Calculated properties

According to DFT-LDA, Ni₃CuSn₂ [P6/mmm, #191] has a density of states within about 0.2 eV of the Fermi level of 0.518 states/eV per atom.